hybrid DFT (HSE06) run on low-density amorphous InGaZnO4 (4.75 g/cm³) with one O atom replaced by N, O site with d(O–Ga) = 1.83 Å and d(O–In) = 2.10, 2.21 Å in the defect-free cell (remark: a learned potential made the glass; not checked against measurements, and a related check on crystals missed; a single hole may be bound too weakly; one site in one model) finished: E_c − ε(+/0) = 1.70 eV, E_c − ε(0/-) = 0.54 eV, ε(+/0) − E_v = 0.88 eV, ε(0/-) − E_v = 2.05 eV